Simulation summary

vdW-DF2 run on InAl₃N₃As [No. 160], ε_biax = -0.75% in the (0001) plane finished: average volume per atom = 15.2 Å³ per atom
GW (G₀W₀@PBE) run on Li₇TaO₆ [No. 146], uniaxial [0001] strain of +2.4%, laterally clamped finished: calculated Eg = 6.64 eV
Hartree-Fock run on HgZn4Se2Te3 [R3m], +2.4% uniaxial strain along [11-20], other dimensions held finished: strain-induced change in total energy = 4.222 meV per atom, uniaxial stress (+ tensile, − compressive) = 1.809 GPa
HSE06 run on Hf2SiO [P63/mmc] finished: lowest optical phonon frequency at Γ (imaginary shown as negative) = 59.72 cm⁻¹
r²SCAN+D3(BJ) run on ordered W₀.₂₅Mo₀.₇₅S₂ [No. 187], +1.12% shear, axes [11̄00] and [0001] finished: strain-induced change in total energy = 0.117 meV per atom, τ_shear = 0.186 GPa
PBEsol run on Li2TeSeO6F2 [Cm] finished: electron effective mass = 0.79 m0
vdW-DF-cx run on Nb₃WO₈ [No. 221], +2.4% uniaxial deformation along [111] finished: average volume per atom = 10.3 Å³ per atom
sX-LDA run on IrPt₂Al₂ [No. 164], under 20 GPa finished: D(E) averaged from about 0.2 eV below to about 0.2 eV above EF = 0.147 states/eV per atom